{"compound": "triclinic Si2MoWO10", "space_group": "P-1", "method": "r²SCAN+D3(BJ)", "mean electronic relative permittivity": 4.874, "long-wavelength refractive index (mean over directions)": 2.208}
{"compound": "tetragonal CsMg4P2As", "space_group": "P4/mmm", "method": "PBEsol", "remark": "doubtful", "mean electronic relative permittivity": 7.016, "mean lattice thermal conductivity at 300 K [W/(m K)]": 2.391, "lattice thermal conductivity across the c axis at 300 K [W/(m K)]": 3.235, "lattice thermal conductivity along the c axis at 300 K [W/(m K)]": 0.704, "mean lattice thermal conductivity at 300 K with a single isotope of each element [W/(m K)]": 2.442, "long-wavelength refractive index (mean over directions)": 2.649}
{"compound": "monoclinic LiCdInSe3", "space_group": "Cm", "method": "r²SCAN+D4", "mean electronic relative permittivity": 5.729, "long-wavelength refractive index (mean over directions)": 2.393}
{"compound": "orthorhombic SrTiO3", "space_group": "Pnma", "system": "on the lattice of CaTiO3", "method": "r²SCAN", "mean electronic relative permittivity": 5.569, "long-wavelength refractive index (mean over directions)": 2.360, "measured": "unstrained SrTiO3 (Pm-3m): refractive index = 2.4028 (at 600 nm); unstrained SrTiO3 (perovskite, Pm-3m): electronic permittivity = 5.2"}
{"compound": "cubic AlF3", "method": "EV93", "mean electronic relative permittivity": 1.865, "long-wavelength refractive index (mean over directions)": 1.366, "birefringence (extraordinary less ordinary index)": 0.000, "measured": "AlF3 (R-3c): refractive index = 1.38 (average index)"}
{"compound": "monoclinic CdAlSbTe", "space_group": "Cm", "method": "PBEsol", "remark": "doubtful", "mean electronic relative permittivity": 10.56, "long-wavelength refractive index (mean over directions)": 3.250}
{"compound": "orthorhombic SrAl2S2Se2", "space_group": "Cccm", "method": "r²SCAN", "mean electronic relative permittivity": 4.536, "long-wavelength refractive index (mean over directions)": 2.130}
{"compound": "monoclinic Pb3ZnSTe2Se", "space_group": "Pm", "system": "+2.4% uniaxial strain along [001], other dimensions held", "method": "PBEsol", "remark": "doubtful", "mean electronic relative permittivity": 15.61, "long-wavelength refractive index (mean over directions)": 3.951}